Computed values

[PET-OMat-S (machine-learned potential)] Hf1 W4 Zr1 [#216]: mean atomic volume = 18.6 Å³/atom